crystal & case & method & remark & result \\
\hline
the reaction CH2OH* → CHOH* + H* on Co/Si-terminated CoSi2(110) & - & optB88-vdW//rev-vdW-DF2 & not checked against measurements & reaction energy (each species adsorbed separately) 0.35 eV \\
CH2NH2* -> CHNH2* + H* on IrSi(011) with Si termination, in the b < a < c setting & - & rev-vdW-DF2 & not checked against measurements & reaction energy (each species adsorbed separately) 0.27 eV \\
clean Mo(110) & reaction MoCl5 → MoCl4* + Cl* at a full inhibitor layer of benzenethiol (bound by PhSH → C6H5* + S* + ½ H2; 2.0 per nm²), 1.54 nm² cell & rev-vdW-DF2//r2SCAN+rVV10 & not checked against measurements; other bonds change too; the inhibitors move aside, over an unknown barrier & reaction energy (from the separated reactants to the adsorbed products) -3.76 eV \\
reaction of adsorbed IrCl(CO)3 with adsorbed AlH2 to form adsorbed Ir(CO)3 and AlH2Cl on Ir(111) & - & optB88-vdW//rev-vdW-DF2 & this method puts whole depositions too far uphill; a bond is so stretched that an adsorbate may be little more than its pieces & reaction energy (each species adsorbed separately) -1.23 eV \\
Al(CH3)Cl2(a) → Al(CH3)Cl(a) + Cl(a) on the Al-terminated (110) face of Al3Ti & - & optB88-vdW//rev-vdW-DF2 & this method puts whole depositions too far uphill & reaction energy (each species adsorbed separately) 0.23 eV \\
amorphous SiOₓ with x = 1.75 (modelled as Si40O70) & reaction Si-O + HF → Si-F + H-O of one molecule with one Si-O bond, at one 1.63 Å bond picked for a low transition state, with the attacked Si bonded to 4 O, and the leaving O to 2 Si at an angle of 119° to the bond & r2SCAN+rVV10 & this method missed its lab check on reaction energies; the glass is a bond-switching model; the attacked bond doesn't fully break & reaction energy (from the free gas and the empty glass, negative if favourable) -0.13 eV \\
clean Co(0001) & reaction MoCl5 → MoCl4* + Cl*, 0.84 nm² cell & r2SCAN+rVV10 & not checked against measurements & reaction energy (from the separated reactants to the adsorbed products, with the surface annealed) -5.56 eV \\
amorphous MoO3 with an OH density of 4.1 nm⁻², as a model of native Mo oxide & reaction O-H* + Hf(NMe2)4 → O-Hf(NMe2)3* + HNMe2 (Hf(NMe2)4 = tetrakis(dimethylamido)hafnium) at a full inhibitor layer of (dimethylamino)trimethylsilane (bound by SiMe3(NMe2) + H* → SiC3H9* + C2H7N; 2.7 per nm²), less one molecule per cell,, 1.46 nm² cell & rev-vdW-DF2//r2SCAN+rVV10 & not checked against measurements; one patch of a glass that a learned potential made & reaction energy (from the separated reactants to the adsorbed products) -1.52 eV; reaction energy (from the separated reactants to the separated products) -1.28 eV \\
CHCN* dissociation into CH* and CN* on Ni(111) & - & optB88-vdW//rev-vdW-DF2 & not checked against measurements & reaction energy (each species adsorbed separately) -0.27 eV \\
clean Ru(0001) & reaction [C2F3O2]* + Ru(tmm)(CO)3 → [C2F3O2]Ru(tmm)(CO)2* + CO (Ru(tmm)(CO)3 = tricarbonyl(trimethylenemethane)ruthenium) at a full inhibitor layer of CF3COOH (bound by CF3COOH → C2O2F3* + ½ H2; 6.3 per nm²), less one molecule per cell,, 1.57 nm² cell & rev-vdW-DF2//r2SCAN+rVV10 & not checked against measurements & reaction energy (from the separated reactants to the adsorbed products) 2.46 eV \\
amorphous SiO2 with 4.1 OH per nm² & reaction O-H* + Hf(MeCp)2Me(OMe) → O-Hf(MeCp)2(OMe)* + CH4 (Hf(MeCp)2Me(OMe) = methoxo(methyl)bis(methylcyclopentadienyl)hafnium) at a full inhibitor layer of acetic acid (bound by AcOH + OH* → C2H3O2* + H2O; 3.4 per nm²), 1.45 nm² cell & HSE06-D3(BJ)//r2SCAN+rVV10 & not checked against measurements; a spectator ligand has slipped on or left its metal; one patch of a glass that a learned potential made; the slab has a lower form & reaction energy (from the separated reactants to the adsorbed products) -0.84 eV; reaction energy (from the separated reactants to the separated products) -0.66 eV \\
reaction Sc(cyclo[CCHCHCHCH])CpCl* → ScCpCl* + cyclo[CCHCHCHCH]* on Al/Sc-terminated Al3Sc(111) & - & optB88-vdW//rev-vdW-DF2 & this method puts whole depositions too far uphill & reaction energy (each species adsorbed separately) 0.24 eV \\